Formula; Symmetry; Case; Method; Remark; Result
clean α-Al2O3(0001); -; Cl atom (bonded to Si, and to Al of the surface) of intact adsorbed SiHCl3, coverage 0.73 per nm²; r2SCAN+rVV10; "at best metastable, as a reacted form is lower; a bond of the surface opens"; "bond length Cl-Si 2.36 Å; bond length Cl-Al (to the surface) 2.24 Å; height above the adsorbate-free surface's top heavy atom 2.4 Å"
amorphous In-Ga-Zn oxide (In:Ga:Zn = 3:1:1); -; Ga atom (bonded to 4 O at 1.81 to 1.95 Å), defect-free, quenched sample 4; HSE06 on r2SCAN geometries; "such values missed their lab check; a learned potential made the glass"; quadrupole coupling C_Q of ⁷¹Ga 34.1 MHz
interstitial H in amorphous In-Ga-Zn oxide (In:Ga:Zn = 1:3:2); -; charge -1, as a hydroxyl whose O is bonded to Ga at 1.87 Å, with the next O 2.21 Å from H; r2SCAN; "a learned potential made the glass; this method's wavenumbers just missed their lab check"; "harmonic O-H stretch wavenumber 3670 cm-1; O-H bond length 0.969 Å; Bader charge of H 0.58 e"
Cl adsorbed at 4.0 nm⁻² on Ru(0001) bearing a 0.25 ML (2×2) adlayer of hcp-site O; -; removal of one surface atom as Ru(g), 1.01 nm² cell; rev-vdW-DF2//r2SCAN+rVV10; "not checked against measurements; a rebuilt layer, which a real surface needn't reach; an upper bound"; removal energy (at the easiest site found, with any ligands taken from the surface) 8.13 eV
reactant complex of the gas-phase protolysis Ru(EtCp)(dmpd) + HCOOH → Ru(EtCp)(HCOO) + Hdmpd; -; "singlet; Hdmpd: 2,4-dimethyl-1,3-pentadiene, dmpd: 2,4-dimethylpentadienyl"; PW6B95-D3(BJ)//ωB97X-D3(BJ); not checked against measurements; enthalpy at 298 K relative to the separated reactants -38.9 kJ/mol
[Sn(NO3)(OH)3(H2O)2] in aqueous solution; -; "octahedral, singlet, ligand bound by 1 O; ligand, in any protonation state: nitrate"; B3LYP-D4/C-PCM with no outer waters; -; highest harmonic wavenumber 3801 cm-1
bixbyite In2O3; #206; Fe substitutional on In, on the In site with 6 O neighbours at a mean 2.18 Å, net spin 3 μB at charge +2 and 4 μB at charge +1, in a metastable form at charge +1; r2SCAN; "a lower electronic state was found; the host also self-traps holes; such energies were too low in their lab check"; vertical photoionization energy (hole release from charge +2) 1.37 eV
a 2-atom Pd cluster on Si(111), with one CH3 on each top Si atom; -; lowest form found, unreacted with the surface; PBEsol; "the same calculation in r2SCAN+rVV10 missed its lab check; may include a change of the surface itself; an atom lies within the surface; includes the cost of raising sunken adatoms to the surface; a lower flat form between the capping groups may have been missed; a much lower form may have been missed; rests on an intact structure that is metastable against reacting with the surface; a lower structure may have been missed; a cluster reacted with the surface in this method; the heaped form may be barely stable, or a saddle"; "binding energy per atom against isolated adatoms (positive if bound) -1.83 eV; energy to detach one atom as an isolated adatom -3.66 eV"
Ga-Zn-O in the amorphous phase (Ga:Zn at. ratio 5:1); -; "Ga atom (bonded to 5 O; 3.93 Å from the defect) at an O vacancy holding two H (charge 0; as two H on metals; the missing O was bonded to 3 Ga; nearest metals Ga at 1.6 Å, Ga at 2.0 Å, Ga at 2.1 Å, Ga at 3.5 Å and Ga at 3.5 Å)"; HSE06 on r2SCAN geometries; "such values missed their lab check; a learned potential made the glass; the sign means little, as η is near 1"; quadrupole coupling C_Q of ⁷¹Ga -15.7 MHz
Pb2ZrTiO6; R3m; Ru on Pb's site, on the 3a site with 9 O neighbours at a mean 2.77 Å; r2SCAN; this charge state isn't settled; "distance from the Ru atom to its nearest neighbour, O (charge +1) 1.95 Å; displacement of the Ru atom from the lattice site (charge +1) 1.30 Å; distance from the Ru atom to its nearest neighbour, O (charge 0) 2.02 Å; displacement of the Ru atom from the lattice site (charge 0) 1.36 Å; distance from the Ru atom to its nearest neighbour, O (charge -1) 2.05 Å; displacement of the Ru atom from the lattice site (charge -1) 1.53 Å"
H2 adsorbed on Ir(111) precovered with 5.8 O per nm²; -; 1.03 nm² cell; rev-vdW-DF2; "a stray imaginary mode, so a lower structure may lie near; an adsorbed state may be short-lived; only a state on top of the layer, and a chemisorbed one may have been missed"; H-H bond length within the adsorbate 0.76 Å
low-density amorphous structure of InGaZnO4 at 5.53 grams per cubic centimetre; -; "O atom (bonded to 1 In, 1 Ga and 1 Zn; 3.71 Å from the defect) at an O vacancy holding two H (charge +2; as one H on metal and a hydroxyl; the missing O was bonded to 2 In, 1 Ga and 1 Zn; nearest metals Ga at 1.7 Å, Zn at 2.0 Å, In at 2.6 Å, In at 2.9 Å and Ga at 3.1 Å)"; r2SCAN; "not checked against measurements; a learned potential made the glass; without the cell's charged background, about 0.2 eV higher per unit of positive charge; with the core hole its sign may differ"; "initial-state O 1s binding-energy shift (relative to its element's mean in the defect-free film) -0.15 eV; initial-state O 1s binding-energy shift (relative to the same atom without the defect) 0.04 eV"
process HBr + InCl2(SbH2)(H2O) → InBrCl2(H2O) + SbH3 in the aqueous phase; -; undissociated molecules at 1 mol/L in pure water, no explicit solvent; r2SCAN-D4/SMD//B3LYP-D4; checked against only a few measurements; Gibbs energy of reaction at 25 °C -25.9 kJ/mol
breakdown of CH3CO already adsorbed on molybdenum (110) into CH3* and CO*; -; -; r2SCAN+rVV10//rev-vdW-DF2; not checked against measurements; reaction energy (each species adsorbed separately) -0.08 eV
free-standing (100) film of 8 cation layers cut from body-centred tetragonal (P42/mnm) GaN; -; indexed on a 5.5 × 5.5 × 3.2 Å cell, bare; r2SCAN+rVV10; not checked against measurements; "surface stress along the cell's 3.19 Å edge (positive if tensile) -1.37 N/m; surface stress perpendicular to the cell's 3.19 Å edge (positive if tensile) -1.42 N/m; magnitude of the shear surface stress along the cell's 3.19 Å edge 0.00 N/m"
R3m phase of InGaZnO4 with titanium impurities occupying 6.25% of the gallium lattice sites (7.7×10²⁰ per cm³); -; crystal with Ga and Zn in separate layers, periodic array of neutral dopants, at the undoped r2SCAN lattice, no spin-orbit coupling; r2SCAN; not checked against measurements; Fermi level above the conduction band edge (undoped host with as many electrons in jellium) 1.003 eV
an isolated pair of neutral Ne and K atoms; -; lowest electronic state found, positive if the K end is positive; scalar-relativistic r2SCAN; -; "dipole moment (2.6 Å apart) -1.41 D; dipole moment (2.8 Å apart) -1.27 D; dipole moment (3 Å apart) -1.12 D"
metal-ferroelectric-metal stack of (001)-oriented P4mm KNbO3 and V(001) electrodes at zero bias; -; 17 cation planes thick, ending in NbO2, bcc V strained to fit the film, abrupt single-domain model, planes counted from the interface that the polarization points away from; r2SCAN+rVV10; "not checked against measurements; the electrode is strained by up to 5.8%"; "out-of-plane polar cation-anion offset in cation plane 13 0.12 Å; out-of-plane polar cation-anion offset in cation plane 14 0.07 Å; out-of-plane polar cation-anion offset in cation plane 15 0.10 Å; out-of-plane polar cation-anion offset in cation plane 16 0.05 Å; out-of-plane polar cation-anion offset in cation plane 17 0.03 Å"
ordered Hf0.5Zr0.5O2; #2; Y substitutional on Zr, an ordered alloy; r2SCAN with HSE06 band edges + a polaron self-interaction correction; "a charge may not be stable; less sure for a partly filled d or f shell; the host's gap may be too narrow; the carriers probably lie mostly on the host's atoms; this method missed its lab check"; "transition level above valence band (+1/0) 0.65 eV; transition level below conduction band (+1/0) 4.73 eV; transition level above valence band (0/-1) 0.79 eV; transition level below conduction band (0/-1) 4.59 eV"
β-Si3N4(0001) with surface densities of 6.0 nm⁻² for NH2 and 6.0 nm⁻² for NH; -; "band of the bend of NH bonded to two Si (the 4th highest in wavenumber of 4 such; one mode per cell) at the reacting site after the step N-H* + Si(nPr)Cl3 → N-Si(nPr)Cl2* + HCl, 1.5 nm² cell"; PBEsol; "not checked against measurements; the product may have lower forms"; infrared intensity (per cell, field normal to the surface) 1.2 km/mol
reaction ZrBr3(g) + e⁻ → ZrBr2⁺(g) + Br(g) + 2e⁻; -; -; r2SCAN-D4//ωB97X-D3(BJ); not checked against measurements; thermochemical threshold energy at 0 K 11.72 eV
inward diffusion of F at the Cu(111) surface; -; 2.0 F atoms/nm², from its most stable site on the surface to that up to 2.15 Å deep; RPBE on rescaled rev-vdW-DF2 geometries; not checked against measurements; overall barrier (without zero-point energy) 2.68 eV
stack of Al2O3 on As-terminated GaAs(001); -; interface 1, the upper As-terminated (001) face of GaAs against Al2O3; HSE06; "one small model of the interface; this method missed its lab check"; "valence band offset (VBM of GaAs less that of amorphous Al2O3) 3.99 eV; conduction band offset (CBM of amorphous Al2O3 less that of GaAs) 0.20 eV"
GaP; F-43m; coherent twin boundary on (111), a rotation twin, under 2% compressive biaxial strain in the plane; HSE06 on r2SCAN geometries; -; step in an electron's potential energy across the fault (going towards the cation face) -0.006 eV
oxygen atom transfer between MoO2F2 and CO to give MoOF2 and CO2 in the gas phase; -; -; PW6B95-D3(BJ)//ωB97X-D3(BJ); the same calculation in ωB97M-V missed its lab check on activation energies; activation enthalpy at 298 K (from separated reactants, triplet path) 275.6 kJ/mol
hydroxylated (-111) face of monoclinic-phase HfO2 bearing 2.3 terminal and 2.3 bridging OH groups per square nanometer; -; "surface O atom (bonded to H and Hf, and to Si of the adsorbate; 0.2 Å above the adsorbate-free surface's top heavy atom) beside intact adsorbed Si(nPr)Cl3, coverage 0.76 per nm²"; r2SCAN+rVV10; at best metastable, as a reacted form is lower; "bond length O-H 0.98 Å; bond length O-Hf 2.30 Å; bond length O-Si (to the adsorbate) 1.71 Å"
H on O's site in a stack of monoclinic HfO2(010) between TiN(001) electrodes with 7.5 more O per nm²; -; 2.0 Å from the electrode's outer plane at interface 1, at a site bonded to 1 Hf + 1 Ti, 9.4×10¹³ per cm²; PBEsol; "one site in one model; the defect moves or rebonds away from this site"; "number of Bader electrons that the electrode gains from the defect 1.51; Bader charge of the H atom 0.63 e"
hydroxylated m-ZrO2(-111) surface (4.5 bridging OH/nm²); -; reaction HfCp2Cl2 → Hf(C5H5)2Cl* + Cl* (HfCp2Cl2 = dichlorobis(cyclopentadienyl)hafnium), 1.33 nm² cell, gas at 10 Pa; transition-state theory on r2SCAN+rVV10; this method missed its lab check on sticking probabilities; log10 of the reverse rate constant in s⁻¹ (250 °C) 8.4
amorphous SiO2 with 4.1 OH per nm²; -; "RuO4 adsorbed on a full inhibitor layer of (dimethylamino)trimethylsilane (bound by SiMe3(NMe2) + H* → SiC3H9* + C2H7N; 2.8 per nm²), less one molecule per cell,, 1.45 nm² cell"; optB88-vdW//r2SCAN+rVV10; "not checked against measurements; one patch of a glass that a learned potential made; the slab has a lower form"; molecular adsorption energy (negative if bound) -0.57 eV
anatase-phase TiO2 in which tin replaces 4 of the titanium atoms in 8 formula units; -; one quasi-random cell, stress-free, space group P2221; LDA; not checked against measurements; calculated band gap 2.28 eV
TiNiSi-type SnPtLa; #62; r2SCAN structure, axes b < a < c; r2SCAN; -; mean Fermi velocity 3.81 ×10⁵ m/s
gaseous Si(GeH3)F3; -; -; PBE0-D3(BJ); -; "dipole moment 2.10 D; HOMO energy -9.27 eV; calculated HOMO-LUMO gap 8.71 eV; zero-point energy 86.5 kJ/mol; standard entropy at 298 K 351 J/(mol K); harmonic wavenumber of the strongest infrared band 957 cm-1"